When the gas-phase protolysis Al(CH3O)2(CH3) + CH3OH → Al(CH3O)3 + CH4 is calculated with PW6B95-D3(BJ)//ωB97X-D3(BJ), the enthalpy change from reactants to products at 298 K is -128.2 kJ mol⁻¹. We ran PW6B95-D3(BJ)//ωB97X-D3(BJ) on the gas-phase reaction Hf(CH3O)3Cp + SiH(OSiH3)3 → Hf(Si(OSiH3)3)(CH3O)3 + CpH (second reactant: a molecular model of a hydride; surface modeled: silica) (remark: not checked against measurements) and found that its enthalpy change from reactants to products at 298 K is 176.4 kJ mol⁻¹. We ran PBE0-D3(BJ)//ωB97X-D3(BJ) on the gas-phase protolysis Si(CH3)3(NH2) + NH3 → Si(CH3)2(NH2)2 + CH4 and found that its enthalpy change from reactants to products at 298 K is -63.0 kJ mol⁻¹. When the gas-phase abstraction W(CH3)6 + CH3 → W(CH2)(CH3)5 + CH4 is calculated with r2SCAN-D4//ωB97X-D3(BJ) (remark: the same calculation in ωB97M-V missed its lab check on transition metals' reaction enthalpies; a species has a lower, rearranged form), the enthalpy change from reactants to products at 298 K is -33.9 kJ mol⁻¹. We ran PBE0-D3(BJ)//ωB97X-D3(BJ) on the gas-phase abstraction by OH from Sc(N(CH3)2)3, giving Sc(CH3NCH2)(N(CH3)2)2 + H2O (remark: the same calculation in ωB97M-V missed its lab check on transition metals' reaction enthalpies) and found that its enthalpy change from reactants to products at 298 K is -149.6 kJ mol⁻¹. When the homogeneous gas-phase protolytic reaction between Al(CH3)2I and HI producing Al(CH3)I2 and CH4 is calculated with r2SCAN-D4//ωB97X-D3(BJ), the enthalpy change from reactants to products at 298 K is -147.2 kJ mol⁻¹. We ran ωB97M-V//ωB97X-D3(BJ) on gas-phase protolytic ligand exchange between InCl3 and (CH3)2NNH2 forming In(CH3N(CH3)NH)Cl2 and HCl and found that its enthalpy change from reactants to products at 298 K is 81.6 kJ mol⁻¹, its molar Gibbs energy change on reaction at 100 °C and a pressure of 1 bar is 88.2 kJ mol⁻¹, its molar Gibbs energy change on reaction at 200 °C and a pressure of 1 bar is 90.5 kJ mol⁻¹, its molar Gibbs energy change on reaction at 300 °C and a pressure of 1 bar is 92.7 kJ mol⁻¹ and its molar Gibbs energy change on reaction at 400 °C and a pressure of 1 bar is 94.9 kJ mol⁻¹. We ran ωB97M-V//ωB97X-D3(BJ) on the gas-phase oxidative addition of SiH4 to Ir(CH2CHCH2)(CO)3 to form IrH(CH2CHCH2)(SiH3)(CO)3 (remark: this method missed its lab check on transition metals' reaction enthalpies) and found that its enthalpy change from reactants to products at 298 K is -46.3 kJ mol⁻¹, its molar Gibbs energy change on reaction at 100 °C and a pressure of 1 bar is 3.2 kJ mol⁻¹, its molar Gibbs energy change on reaction at 200 °C and a pressure of 1 bar is 16.8 kJ mol⁻¹, its molar Gibbs energy change on reaction at 300 °C and a pressure of 1 bar is 30.2 kJ mol⁻¹ and its molar Gibbs energy change on reaction at 400 °C and a pressure of 1 bar is 43.6 kJ mol⁻¹. We ran PW6B95-D3(BJ)//ωB97X-D3(BJ) on the gas-phase ligand exchange TaH2F3 + AlH3 → TaH3F2 + AlH2F (remark: not checked against measurements) and found that its enthalpy change from reactants to products at 298 K is -17.7 kJ mol⁻¹. We ran CCSD(T)//ωB97X-D3(BJ) on the homogeneous gas-phase protolytic reaction between GeH4 and CH3SH producing GeH3SCH3 and H2 and found that its enthalpy change from reactants to products at 298 K is -27.5 kJ mol⁻¹. When the gas-phase abstraction step Al(CH3CH(CH3)O)(CH3)2 + CF3 → Al(CH3CH(CH2)O)(CH3)2 + CHF3 is calculated with ωB97M-V//ωB97X-D3(BJ), the enthalpy change from reactants to products at 298 K is -16.4 kJ mol⁻¹, the molar Gibbs energy change on reaction at 100 °C and a pressure of 1 bar is -14.8 kJ mol⁻¹, the molar Gibbs energy change on reaction at 200 °C and a pressure of 1 bar is -14.7 kJ mol⁻¹, the molar Gibbs energy change on reaction at 300 °C and a pressure of 1 bar is -14.7 kJ mol⁻¹ and the molar Gibbs energy change on reaction at 400 °C and a pressure of 1 bar is -14.8 kJ mol⁻¹. When the gas-phase oxidative addition RhCp + Cl2 → RhCpCl2 is calculated with CCSD(T)//ωB97X-D3(BJ) (remark: the same calculation in ωB97M-V missed its lab check on transition metals' reaction enthalpies), the enthalpy change from reactants to products at 298 K is -459.9 kJ mol⁻¹.